Computed values

* orthorhombic ZnSbSe (space group Pmn2<sub>1</sub>): PET-OMat-S (machine-learned potential) (remark: doubtful: it relaxed to a cell whose proportions differ from the given one's by over 8%; without LO-TO splitting) top optical phonon 192 cm-1
* Sn2Si3C4Ge (space group R3m), at 6 GPa: r²SCAN lattice constant a 3.370 Å, lattice constant c 42.53 Å, density 5.268 g/cm³, mean distance to the nearest neighbour 1.987 Å